First-principles data

Calculations on the Hf–Nb complex (Hf_Zr–Nb_Zr) in monoclinic O₂Zr [No. 14] (charge -1, spin 1, about C1 symmetry, nucleus: Zr with 7 O at 2.07 to 2.26 Å, 3.43 Å from the atom with the most spin) with DD-PBE0 on HSE06 geometries (remark: hardly checked against measurements for such a metal; the isotropic part lacks core polarization) yield a ⁹¹Zr anisotropic hyperfine coupling constant b (A∥ = a + 2b) of 0.21 MHz.